DFT results

DFT-LDA gives Mo2SSe3 (Imm2) (+2% biaxial strain in the (010) plane) an electron band mass of 0.62 m0.
DFT (PBE) gives a sheet of platinum sulfide PtS$_{2}$ (+4% equibiaxial in-plane strain) a hole conductivity effective mass (directional harmonic mean) of 0.811 m0, an E$_{strain}$ of 37.09 meV atom⁻¹ and an average in-plane stress (tensile positive) of 3.899 N/m.
PET-OMAD-S (machine-learned potential) gives Cu6SbAsS8 (Pm) (-2.4% biaxial strain in the (100) plane) a cell volume per atom of 17.8 Å³/atom.
DFT-LDA predicts that K$_{2}$OSe (P6$_{3}$mc) has a formation enthalpy of -1.13 eV per atom.
PET-OMat-S (machine-learned potential) predicts that MoN$_{2}$O$_{2}$Ti (C2/m) (+1% equibiaxial strain in (010), other strain components zero) has an E$_{strain}$ of 2.507 meV atom⁻¹ and an average in-plane stress (tensile positive) of 2.982 GPa.
HSE06@PBE predicts that LaSn2TaO6 (C2/m) has a calculated bandgap of 2.42 eV.
PBEsol+U predicts that spinel GeNi$_{2}$O$_{4}$ (ferromagnetic) has a net magnetization of 0.57 μB/atom.
r2SCAN meta-GGA predicts that CN$_{5}$V$_{5}$Zr (P3m1) (under biaxial strain of -1% in the (0001) plane) has a cell volume per atom of 9.0 Å³/atom.